Crystal  Space group  System  Theory  Remark  Result
Zr  P63/mmc  slip by 1/3[-12-10] on (10-11)  LDA on r2SCAN geometries  not checked against measurements  unstable stacking fault energy (also relaxed sideways) 570 mJ/m²
ZnCl₂/β-Ga₂O₃(010) adsorption system, bare surface  -  adsorbed without dissociation, 0.73/nm²  r2SCAN+rVV10  not checked against measurements; the surface is metastable, as it has a lower form; at best metastable, as a reacted form is lower in r2SCAN+rVV10  adsorption energy (negative if bound) -3.13 eV
gas-phase reaction Al(dmp)3 → Al(dmp)2 + dmp  -  dmp: 3-dimethylaminopropyl  PBE0-D3(BJ)  not checked against measurements  bond dissociation enthalpy at 298 K 315.7 kJ/mol; reaction entropy at 298 K and 1 bar 228 J/(mol K)
a shorted capacitor of polar (Pca21) Hf0.5Zr0.5O2 (001) between Mo(110) electrodes  -  8 cation planes thick, ordered alloy, bcc Mo strained to fit the film, abrupt single-domain model, polarization counted from cubic fluorite, with 1/2 O added for each outermost cation at its top interface, polarized toward the top interface  RPBE on r2SCAN+rVV10 geometries  not checked against measurements; includes any change in the interface's reconstruction  energy change from the stoichiometric interface (relative to O2 at 0 K, uncorrected) -3.68 eV per O added
clean (110) facet of Mo  -  reaction C5H13O2Si* + H2O → C5H14O3Si + H* at a full inhibitor layer of trimethoxy(propyl)silane (bound by Si(nPr)(OMe)3 → SiC5H13O2* + CH2O* + ½ H2; 2.0 per nm²), 1.54 nm² periodic slab model  rev-vdW-DF2//r2SCAN+rVV10  r2SCAN+rVV10 missed its lab check on layers' densities and losses  reaction energy (from the separated reactants to the adsorbed products) -0.02 eV; reaction energy (from the separated reactants to the separated products) 0.48 eV; reaction energy (from the separated reactants to the separated products, with the surface annealed) 0.08 eV; desorption energy of the gaseous product 0.50 eV
gas-phase reaction Hf(N(CH3)2)4 → HfH(N(CH3)2)3 + CH3NCH2  -  -  transition-state theory on ωB97M(2)//PBE0-D3(BJ) with Lindemann falloff  the same calculation in ωB97M-V missed its lab check on main-group rates; the saddle lies below the separated products  log10 of the rate constant in s⁻¹ (300 °C, in 100 Pa of N2) -3.3
CoSi₂(111) (bare, Si-Co-Si termination)  -  N atom (bonded to 2 C and Hf, and to Si of the surface; one of 3 alike) of intact adsorbed Hf(NEtMe)4, 0.91 nm⁻² coverage  RPBE ΔSCF on r2SCAN+rVV10 geometries  its lab check passed, but had no case like this  core-level N 1s binding energy (from the Fermi level, calibrated to one measured line) 398.90 eV
otherwise hydrogen-terminated Si(110) surface  -  band of the Si-H stretch of SiH3 bonded to Si (2 modes per cell) at the reacting site after the step Si2H6(g) → Si2H5* + H* (at two bonded surface atoms (bare Ge and bare Ge)), slab model with a cell area of 1.3 nm²  r2SCAN+rVV10  the product may have lower forms  mean length of the stretching bonds 1.486 Å; Cartesian force constant between the bond's two atoms (along the bond) 16.6 eV/Å²